First-principles data

Calculations on MgLaPd2 in R-3m with DFT (PBEsol) yield a density of states N(E) averaged over approximately EF ± 0.2 eV of 0.480 states/eV per atom, a ⟨vF⟩ of 4.984 10⁵ m/s, a Voigt–Reuss–Hill shear modulus of 29.89 GPa, a Hill Young's modulus EH of 79.31 GPa, a stiffness matrix element C11 of 121.0 GPa and a stiffness matrix element C12 of 56.29 GPa.

With MACE-MPA-0 (machine-learned potential), we obtain for a neutral H vacancy in a sheet of YHBrI (36-atom cell, from the pure elements) a defect formation energy of 0.85 eV.

Calculations on a neutral arsenic monovacancy (site 1 of 2) in Al7P5As2 in R3m (56-atom cell, from the pure elements) with HSE06 hybrid DFT (remark: doubtful: it includes the strain energy of another functional's geometry) yield a defect formation energy of 4.21 eV.

With HSE06 hybrid DFT, we obtain for the (11-20) surface of Ge5S2Se2Te in R3m (3.9 Å film) an IP of 5.30 eV.

With r2SCAN meta-GGA, we obtain for the (010) surface of Sc6Sb5Te in C2/m (18.5 Å film) a density of states N(E) averaged over approximately EF ± 0.2 eV of 0.350 states/eV per atom.

With HLE16, we obtain for the (11-20) surface of KLiPdCl6 in P312 (6.3 Å film) a theoretical min. direct gap of 1.838 eV.

With MACE-MPA-0 (machine-learned potential), we obtain for the (100) surface of Ta6CrRu in I4/mmm (4.5 Å film) a surface formation energy of 2.39 J m-2.

Calculations on the (11-20) surface of CsRb4I5 in R-3m (7.8 Å film) with r2SCAN meta-GGA yield an electron affinity (EA) of 1.37 eV.

With HSE06 hybrid DFT, we obtain for ScRhGe in Pnma a density of states N(E) averaged over approximately EF ± 0.4 eV of 0.250 states/eV per atom.

Calculations on a neutral indium-on-scandium antisite in Sc3Ru2In3 in P31m (24-atom cell) with PBEsol+DMFT yield a largest long-lived d-shell local moment in the paramagnetic state of 0.098 μ_B and a maximum instantaneous local moment of a d shell of 1.461 μ_B.

Calculations on WTi2SiC4 in P3m1 with DFT (PBEsol) yield a cell volume per atom of 12.2 Å^3/atom.

With HSE06 hybrid DFT, we obtain for Rb8K4AsP3 in Imm2 a mean bond length at the P site for 11-fold coordination of 3.635 Å.

Calculations on a neutral Cu vacancy in LaCuO3 in P21/c (40-atom cell, from the pure elements) with SevenNet-0+D3(BJ) (machine-learned potential) yield a defect formation energy of 2.92 eV.

Calculations on the (110) surface of RuNi3Al4 in P4/mmm (10.4 Å film) with r2SCAN+rVV10 yield a surface formation energy of 2.11 J m-2.

Calculations on the (100) surface of AgIn2PSe2 in I-4m2 (6.3 Å film) with r2SCAN meta-GGA yield a vacuum work function of 4.62 eV.

Calculations on Mo4Ru5Rh3Co4 in Fmm2 with DFT (PBEsol) yield a mass per unit volume of 11.48 g/cm³, a mean nearest-neighbour distance of 2.593 Å, a lattice parameter a of 7.428 Å, a b of 7.492 Å, a lattice parameter c of 14.91 Å and a mean bond length at the Ru site for 12-fold coordination of 2.649 Å.